{"compound": "Hf2TaWS4Se4", "space_group": "C2/m", "method": "r2SCAN+D3(BJ)", "lowest optical phonon at the zone centre (negative if imaginary) [cm⁻¹]": 30.42}